Computed values

AlH(CH3)Cl adsorbed on Al/Ru-terminated RuAl(110) | RPBE//rev-vdW-DF2 (remark: the same calculation in rev-vdW-DF2 missed its lab check on binding energies) | harmonic free energy of adsorption at 10 Pa (200 °C): -0.80 eV | harmonic free energy of adsorption at 10 Pa (300 °C): -0.54 eV | harmonic free energy of adsorption at 10 Pa (400 °C): -0.29 eV
AlH(N(CH3)2)2 adsorbed on Al/Cu-terminated θ-CuAl2(101) | optB88-vdW//rev-vdW-DF2 (remark: the same calculation in rev-vdW-DF2 missed its lab check on binding energies) | harmonic free energy of adsorption at 10 Pa (200 °C): -0.86 eV | harmonic free energy of adsorption at 10 Pa (300 °C): -0.54 eV | harmonic free energy of adsorption at 10 Pa (400 °C): -0.24 eV
HCHO/D0_23-ZrAl₃(110) (Al-terminated) | rev-vdW-DF2 (remark: this method missed its lab check on binding energies) | harmonic free energy of adsorption at 10 Pa (200 °C): -0.60 eV | harmonic free energy of adsorption at 10 Pa (300 °C): -0.35 eV | harmonic free energy of adsorption at 10 Pa (400 °C): -0.11 eV
Al(CH₂CHCH₂)Cl₂/NiAl(100) (Al-terminated) | rev-vdW-DF2 (remark: this method missed its lab check on binding energies) | harmonic free energy of adsorption at 10 Pa (200 °C): -1.79 eV | harmonic free energy of adsorption at 10 Pa (300 °C): -1.47 eV | harmonic free energy of adsorption at 10 Pa (400 °C): -1.16 eV
BH2OC(CH3)(CHC(CH3)(O)) adsorbed on Rh(100) | r²SCAN+rVV10//rev-vdW-DF2 (remark: the same calculation in rev-vdW-DF2 missed its lab check on binding energies; a lower, chelated state may have been missed; some starts fell apart, so it may be short-lived) | harmonic free energy of adsorption at 10 Pa (200 °C): -1.43 eV | harmonic free energy of adsorption at 10 Pa (300 °C): -1.13 eV | harmonic free energy of adsorption at 10 Pa (400 °C): -0.84 eV
CH₃CHCH₂ adsorbate on Ir(100) | optB88-vdW//rev-vdW-DF2 (remark: the same calculation in rev-vdW-DF2 missed its lab check on binding energies) | harmonic free energy of adsorption at 10 Pa (200 °C): -0.34 eV | harmonic free energy of adsorption at 10 Pa (300 °C): -0.07 eV | harmonic free energy of adsorption at 10 Pa (400 °C): 0.19 eV
Al(CH₃)I₂ adsorbed on Al/Cu-terminated η2-CuAl(001) (axes b < c < a) | optB88-vdW//rev-vdW-DF2 (remark: the same calculation in rev-vdW-DF2 missed its lab check on binding energies) | harmonic free energy of adsorption at 10 Pa (200 °C): -0.99 eV | harmonic free energy of adsorption at 10 Pa (300 °C): -0.72 eV | harmonic free energy of adsorption at 10 Pa (400 °C): -0.44 eV
Al(C₂H₅)₂F/Ni₂Al₃(101̄1) (Al-terminated) | r²SCAN+rVV10//rev-vdW-DF2 (remark: the same calculation in rev-vdW-DF2 missed its lab check on binding energies) | harmonic free energy of adsorption at 10 Pa (200 °C): -0.69 eV | harmonic free energy of adsorption at 10 Pa (300 °C): -0.42 eV | harmonic free energy of adsorption at 10 Pa (400 °C): -0.14 eV